First-principles data

ordered MgHf0.5Zr1.5N3 (131) surface (C2/m) by PBEsol => γ_surf 1.4 J/m2
copper chromium thiophosphate (P2_1/c) by r2SCAN+DMFT at 600 K with no U on the anions => photon energy at which an insulator's DMFT absorption coefficient reaches 5 μm⁻¹ 1.8 eV, fraction of incident solar energy absorbed by the 200 nm insulating layer in DMFT 47 %, optical absorption coefficient α at λ = 633 nm (DMFT) 7.3 per μm, 633 nm optical reflectivity within DMFT 29 %, paramagnetic-phase gap from DMFT optics 1.5 eV
AcKS2 (R-3m) by r2SCAN+rVV10 => E_form -2.2 eV per atom
GeSSb (P222_1) by r2SCAN+rVV10 => volume 27 Å³/atom
DyErNi3P3O (P4/nmm) by Meep, on r2SCAN => wire-grid polarisation extinction ratio for 193 nm light 38.2 dB, WGP transmission T (λ = 193 nm) 27 %
NaPd2Se3 (P-3m1) by HSE06 => calculated band gap 0.9 eV
ScNi4In (F-43m) by r2SCAN => mass density 8.21 g/cm^3, decomposition energy (negative if stable) -54 meV/atom, cohesive energy 4.57 eV per atom, total DOS at the Fermi energy 0.74 per eV per atom
BaAgCuSiSe4 (Cc) by r2SCAN => elastic shear modulus 21 GPa, E 54 GPa
Al2MgN4Si (Pmn2_1) by r2SCAN => r2SCAN electronic dielectric constant 4.13
B6RuW2 (Cmcm) by time-dependent r2SCAN => energy of the dominant peak in the electron energy-loss spectrum from time-dependent DFT 26.1 eV
WMoI4 (Cmc21), temperature: 300 by r2SCAN+rVV10 => κ_L along the highest-κ direction at room temperature (r2SCAN, BTE) 0.89 W/(m K), average lattice thermal conductivity κ_L at room temperature without isotope scattering (Boltzmann transport equation, r2SCAN) 0.70 W/(m K), four-phonon contribution to the total scattering rate of heat-carrying phonons at room temperature (BTE, r2SCAN) 8.6 %, phonon mean-free-path at a normalised accumulated thermal conductivity of 0.5 at room temperature (Peierls–Boltzmann equation, r²SCAN) 52.9 nm, aa component of the lattice thermal conductivity tensor at room temperature (BTE with r2SCAN force constants) 0.40 W/(m K), κ_ph(300 K) parallel to b from the Peierls–Boltzmann equation at the r²SCAN level 0.83 W/(m K)
Lu2MoO6 (P2/c), temperature: 300 by HSE06 => κ_L along c at room temperature (HSE06, phonon BTE) 3.50 W/(m K)
wurtzite lanthanum mononitride by HSE06 => calculated E_g^dir 2.43 eV
Rb3BaYZrSb4 (P1) by r2SCAN => calculated band gap 0.9 eV
GaBCH3F3 (P-3m1) by r2SCAN+D4 => magnetic moment per atom 0.0 μB/atom
CaNd3Te4 (Pm-3m) by r2SCAN (remark: 4f levels left out) => calculated band gap 0.0 eV
MgAgP (F-43m) by r2SCAN => volume 19 Å³/atom
Ba3LaLu2O9Sc (R3) by Boltzmann equation in the hybrid HSE06 => proportion of κ_lat carried by interband phonon tunnelling at room temperature in HSE06 23 %, mean relative phonon linewidth at room temperature (HSE06) 4.4 %, mean phonon thermal conductivity at room temperature from Boltzmann transport with the HSE06 hybrid functional 1.85 W/(m K)
YTiO3F (C2/m) by r2SCAN => calculated band gap 4.0 eV
CInZr2 (R-3m), spin-orbit: if heavy by phonons alone in r2SCAN, at 300 K => electron-phonon resistivity ρ_e-ph at room temperature 15.63 μΩ·cm, electron mean free path λ at room temperature (r2SCAN, with any SOC correction) 13.2 nm
ordered Ga0.5Al0.5Sb (I-42d) by r2SCAN+rVV10 with independent particles and G0W0's gap, at long wavelengths => static birefringence Δn (IPA) 0.009, zero-frequency IPA refractive index n(0) 3.37
CdGeIn2N4 (Cmc2_1) by r2SCAN => κ_L along the highest-κ direction at room temperature (r2SCAN, BTE) 33.68 W/(m K)
LiCd2 (Immm) by r2SCAN => incompressibility 41 GPa
tantalum orthoborate (I4_1/amd) by r2SCANh => electronic dielectric constant 4.56, frequency of the softest optical mode at the Brillouin-zone center 165 cm^-1, highest Γ-point phonon frequency including LO–TO splitting 1187 cm^-1